First-principles data

Calculations on the reaction hexyne → C6H10* (in which its C bonds to the surface's N; hexyne = 3-hexyne) on bare TaN(100) (cubic, distorted) (slab cell with a surface area of 1.54 nm²) with r²SCAN+rVV10 (remark: a structure isn't fully relaxed; the ideal slab's distortion is peculiar to this cell) yield a C–N separation at the saddle point for the bond that forms of 1.95 Å and a lower bound on the imaginary frequency of the transition state of 285 cm⁻¹.